Simulation summary

Compound & Case & Method & Remark & ΔE$_{B}$(Zn 1s, initial state) with respect to the pristine-film Zn average [eV] & ΔE$_{B}$(Zn 1s, initial state) with respect to the same site in the defect-free cell [eV] \\
\hline
amorphous InGaZnO_x (In/Ga/Zn molar ratio 1/1/4) & Zn atom (bonded to 5 O; to 4 O without the defect; 3.85 Å from the defect) at an O vacancy holding two H (charge +2; as one H on metal and a hydroxyl; the missing O was bonded to 2 Ga and 1 Zn; nearest metals Ga at 1.8 Å, Zn at 1.9 Å, Ga at 2.0 Å, Ga at 3.2 Å and Ga at 3.4 Å) & DFT-r2SCAN & not checked against measurements; a learned potential made the glass; without the cell's charged background, about 0.2 eV higher per unit of positive charge; with the core hole its sign may differ & -0.10 & -0.19 \\
amorphous InGaZnO4 & Zn atom (bonded to 4 O; 3.92 Å from the defect) at interstitial H (charge +1; as a hydroxyl; nearest metals Zn at 2.3 Å, Zn at 2.3 Å, Zn at 2.5 Å, In at 2.6 Å and Ga at 2.9 Å) & DFT-r2SCAN & not checked against measurements; a learned potential made the glass; without the cell's charged background, about 0.2 eV higher per unit of positive charge; with the core hole its sign may differ & 0.23 & 0.05 \\
amorphous InGaZnO_x (In/Ga/Zn molar ratio 2/1/1) & Zn atom (bonded to 4 O; 3.08 Å from the defect) at an O vacancy (charge +2; the missing O was bonded to 1 In and 2 Ga; nearest metals In at 2.0 Å, Ga at 2.6 Å, Ga at 2.7 Å, Zn at 3.1 Å and Zn at 3.3 Å) & DFT-r2SCAN & not checked against measurements; a learned potential made the glass; without the cell's charged background, about 0.2 eV higher per unit of positive charge; with the core hole its sign may differ & 0.07 & 0.30 \\
amorphous InGaZnO_x (In/Ga/Zn molar ratio 1/3/6) & Zn atom (bonded to 5 O; 3.71 Å from the defect) at an O vacancy holding one H (charge -1; as H on metal; the missing O was bonded to 1 Ga and 2 Zn; nearest metals Ga at 1.5 Å, Zn at 1.7 Å, Zn at 1.8 Å, Zn at 2.7 Å and Ga at 3.3 Å) & DFT-r2SCAN & not checked against measurements; a learned potential made the glass; metals trap two of the electrons, and in HSE06 such forms are almost never as stable as charge +1; without the cell's charged background, about 0.2 eV higher per unit of positive charge; with the core hole its sign may differ & -0.28 & 0.01 \\
amorphous InGaZnO_x (In/Ga/Zn molar ratio 5/1/6) & Zn atom (bonded to 5 O; 3.89 Å from the defect) at an O vacancy holding one H (charge +1; as H on metal; the missing O was bonded to 1 In, 1 Ga and 1 Zn; nearest metals Ga at 1.8 Å, In at 2.0 Å, Zn at 2.8 Å, In at 3.4 Å and Zn at 3.7 Å) & DFT-r2SCAN & not checked against measurements; a learned potential made the glass; without the cell's charged background, about 0.2 eV higher per unit of positive charge; with the core hole its sign may differ & -0.07 & 0.00 \\
amorphous gallium zinc oxide with an atomic Ga:Zn ratio of 1:2 & Zn atom (bonded to 4 O; 2.49 Å from the defect) at interstitial H (charge -1; as a hydroxyl; nearest metals Zn at 2.5 Å, Zn at 2.7 Å, Zn at 2.8 Å, Ga at 2.9 Å and Ga at 3.0 Å) & DFT-r2SCAN & not checked against measurements; a learned potential made the glass; it may ionize in a larger cell; metals trap two of the electrons, and in HSE06 such forms are almost never as stable as charge +1; without the cell's charged background, about 0.2 eV higher per unit of positive charge; with the core hole its sign may differ & -0.17 & -0.14 \\
amorphous InGaZnO_x (In/Ga/Zn molar ratio 4/2/3) & Zn atom (bonded to 4 O; to 5 O without the defect; 3.96 Å from the defect) at interstitial H (charge -1; as a hydroxyl; nearest metals In at 2.3 Å, Zn at 2.5 Å, In at 2.6 Å, Zn at 2.8 Å and In at 2.9 Å) & DFT-r2SCAN & not checked against measurements; a learned potential made the glass; metals trap two of the electrons, and in HSE06 such forms are almost never as stable as charge +1; includes a lasting rearrangement of the glass; without the cell's charged background, about 0.2 eV higher per unit of positive charge; with the core hole its sign may differ & 0.04 & 0.17 \\
amorphous InGaZnO_x (In/Ga/Zn molar ratio 5/1/3) & Zn atom (bonded to 4 O; 2.55 Å from the defect) at an O vacancy holding two H (charge +2; as one H on metal and a hydroxyl; the missing O was bonded to 3 In and 1 Ga; nearest metals Ga at 1.8 Å, In at 2.3 Å, In at 2.3 Å, In at 2.3 Å and In at 3.5 Å) & DFT-r2SCAN & not checked against measurements; a learned potential made the glass; without the cell's charged background, about 0.2 eV higher per unit of positive charge; with the core hole its sign may differ & 0.48 & 0.17 \\